With HSE06, we obtain for MgHgZnCdTe4 (Cm) a cell volume per atom of 33.3 A^3/atom.
Calculations on Mg1 O2 V1 (C2/m) (uniaxial ε_[100] = +2%, ε$_⊥$ = 0) with WC yield a largest single-site spin moment (m$_{max}$) of 1.978 μ_B.
As measured, unstrained MgSe (zinc blende, F-43m) has a band gap of 4.05 eV (300 K). With HSE03, we obtain for B1 MgSe (+5.4% [110]/[001] shear strain) a theoretical E$_{gap}$ of 2.13 eV.
Calculations on Ag1 O3 P1 (C2/m) with PET-OMAD-S (machine-learned potential) (remark: doubtful: the cell is unstable against strain in DFT) yield a G$_H$ of 65.55 GPa, a VRH Young's modulus of 168.8 GPa, a Poisson's ratio from the Hill-averaged bulk and shear moduli of 0.287, a polycrystalline longitudinal elastic wave velocity v$_l$ of 6.213 km/s, a transverse acoustic velocity v$_T$ in polycrystalline form of 3.394 km/s and a Θ$_D$ (elastic) of 508.2 K.
Calculations on RuGa2 (Fddd) (at 1.5 GPa) with r2SCAN yield a min. optical phonon freq. at Γ (imag. as negative) of 80.85 cm^-1.
With HSE06, we obtain for Rb2Ag2ThS4 (C2/m) a theoretical E$_{gap}$ of 2.41 eV.
Calculations on Ge3 N4 O2 Ti1 (P1) with PBEsol (remark: doubtful) yield a CBM effective mass of 3.75 m₀.
With PBEsol, we obtain for Ir1 Mo1 Zn1 (P4mm) a density of states within about 0.2 eV of the Fermi energy of 0.405 states/eV per atom, a G$_H$ of 122.8 GPa, a VRH Young's modulus of 309.8 GPa, a C11 of 469.6 GPa, a C12 of 83.48 GPa and a C13 of 158.4 GPa.